Simulation summary

compound & symmetry & case & method & remark & result \\
\hline
CuCd$_2$GaSe$_4$ (110) surface & I$\bar{4}$2m & CuGaSe$_2$-terminated, with Cd$_2$Se$_2$ beneath, from the bulk band edges & HSE06 & - & electron affinity 4.55 eV \\
Bi$_2$TeS$_2$ & R3m & F$_\text{S}$, 3a site, fractional coordinates 0, 0, 0.83, growth limit where the defect forms most readily & r2SCAN+rVV10 with HSE06 band edges & - & formation energy with Fermi level at valence band top (charge +1) -0.37 eV; formation energy with Fermi level at valence band top (charge 0) 0.79 eV \\
RhIn2 & P4/mmm & neutral In vacancy, In-rich & r²SCAN & - & defect formation energy 1.11 eV \\
Nd$_2$AuP$_2$O & C2/m & - & r²SCAN & - & energy of formation -1.86 eV/atom \\
monoclinic ZrO$_2$ & P2$_1$/c & (F$_\text{i}$–Ti$_\text{Zr}$) defect complex & HSE06 & Ti_Zr–F_i can rearrange into a lower defect; F_i can rearrange into a lower defect & binding energy (positive if they attract) (Ti_Zr(0) + F_i(-1) → Ti_Zr–F_i(-1)) 0.19 eV; binding energy (positive if they attract) (Ti_Zr(-1) + F_i(-1) → Ti_Zr–F_i(-2)) 0.02 eV \\
Sc$_2$ZrMoO$_8$ (100) surface & Cmmm & O-terminated, with O beneath & r²SCAN & - & outer atoms move out from slab middle (O) 0.01 Å \\
Y$_{0.5}$La$_{0.5}$PtAl & Pnma & random mixed crystal & r²SCAN & - & mixing energy 10.7 meV/atom; interaction parameter 0.128 eV per shared site; density 8.99 g/cm³; volume above Vegard's law 0.1 % \\
Ba$_3$MgSb$_2$O$_9$ & P6$_3$/mmc & Si$_\text{Sb}$ & r2SCAN with HSE06 band edges & further charges may be stable & zero phonon line (electron capture at charge 0) 2.94 eV; relaxation energy (electron capture at charge 0) 1.35 eV; mean phonon energy (electron capture at charge 0) 62 meV; classical barrier to nonradiative capture (electron capture at charge 0) 0.47 eV; emission peak if radiative (electron capture at charge 0) 1.59 eV; emission width at 300 K (electron capture at charge 0) 0.75 eV \\
GeS$_2$ & I$\bar{4}$2d & Sb$_\text{Ge}$, under the most favorable growth conditions for the defect & r2SCAN with HSE06 band edges & - & formation energy with Fermi level in mid gap 1.21 eV \\
antifluorite Na$_2$Se & Fm$\bar{3}$m & O$_\text{Se}$, under the most favorable growth conditions for the defect & r2SCAN+rVV10 with HSE06 band edges & - & formation energy with Fermi level at valence band top (charge +2) 0.79 eV; formation energy with Fermi level at valence band top (charge +1) 0.34 eV; formation energy with Fermi level at valence band top (charge 0) 0.94 eV \\
Ca$_2$RhB & R3m & - & r2SCAN+rVV10 & - & layer strain when freed 1.7 %; layer spacing in the crystal 7.65 Å; shortest contact between layers 4.10 Å \\
LiAlGe & F-43m & interstitial Li & HSE06 & - & transition level above valence band (+1/0) 0.40 eV; transition level below conduction band (+1/0) 0.01 eV \\
VPS4 & C2/m & - & r2SCAN+rVV10 & - & volume 18.3 Å³/atom \\
TaMnRuRh (111) surface & F$\bar{4}$3m & Rh-terminated, with Ta beneath & r²SCAN & - & work function 4.39 eV \\
CaBe2Ge2-type UCo$_2$P$_2$ & - & - & r²SCAN & - & energy of formation -0.89 eV/atom \\
tetragonal TbCo2B2 (terbium cobalt boride) & I4/mmm, #139 & (103) surface, Co termination above TbB2 & r²SCAN & - & outer atoms move out from slab middle (Co) -0.17 Å \\
NiPd$_4$Al (110) surface & Cmmm & Pd-terminated, with Ni beneath & r²SCAN & - & work function 4.55 eV \\
In$_2$O$_3$ & Ia$\bar{3}$ & Ni$_\text{i}$ diffusion, bixbyite, q = +2, unpaired electrons: 2 & HSE06 & - & migration barrier (in all three dimensions) 1.23 eV \\
half-Heusler ScNiBi & F-43m & (111) surface, ending in Sc over Ni, from the bulk band edges & r²SCAN & - & ionization energy 3.31 eV \\
L12 TiAl3 & Pm-3m & dilute La solute & r²SCAN & it replaces Ti & heat of solution at saturation 1.64 eV; change of volume 21.3 Å³ per solute atom \\
MoTe2 & P-6m2 & - & r2SCAN+rVV10 & - & layer electron affinity 3.90 eV; layer thickness between outermost nuclei 3.59 Å; layer strain when freed -0.2 %; layer spacing in the crystal 7.18 Å; shortest contact between layers 4.08 Å \\
Cs$_2$TlBr$_5$ (101) surface & Pnma & terminated by 2 Br, with Cs, TlBr (out of CsTlBr), Cs (out of CsTlBr), Br and 2 Br beneath & r2SCAN+rVV10 & - & surface energy 0.21 J/m2 \\
BaTb$_2$S$_4$ & Pnma & v$_\text{S}$, Wyckoff position 4c at (0.48, 0.25, 0.28), growth conditions giving the defect its lowest formation energy & r2SCAN+rVV10 with HSE06 band edges & further charges may be stable & formation energy with Fermi level at valence band top (charge +2) -2.76 eV; formation energy with Fermi level at valence band top (charge +1) -0.31 eV; formation energy with Fermi level at valence band top (charge 0) 2.23 eV \\
LiSr$_2$(CN$_2$)Br$_3$ & Fd$\bar{3}$m & Na$_\text{Sr}$, under the most favorable growth conditions for the defect & r2SCAN with HSE06 band edges & further charges may be stable & formation energy with Fermi level in mid gap 1.47 eV \\